Ca3Zn2Ga2 [Pbcm]
functional: r²SCAN
nearest neighbours (Zn–Ga): 2.58 Å
nearest neighbours (Ca–Ga): 3.08 Å

copper nickel titanium sulfide Cu₃NiTi₈S₁₆ [R3m, no. 160]
functional: r²SCAN
volume: 18 Å³ per atom